Calculated properties

low-density amorphous InGaZnO4 (5.24 g/cm³), O atom (bonded to 1 In, 1 Ga and 1 Zn; 3.01 Å from the defect) at interstitial H (charge -1; as H on metal; nearest metals In at 1.8 Å, In at 2.8 Å, Ga at 3.0 Å, Zn at 3.2 Å and In at 3.3 Å) | HSE06 on r2SCAN geometries (remark: such values missed their lab check; a learned potential made the glass; usually not the lowest form at this charge; includes a lasting rearrangement of the glass) | ¹⁷O C_Q 4.37 MHz